* orthorhombic CrNiCuS₄ (space group I222): rVV10 computed VBM–CBM gap 0.0 eV
* tetragonal BaNaSeF (space group P4/nmm), in the NaBaTeF lattice: GW (G0W0@HSE06) computed VBM–CBM gap 4.3 eV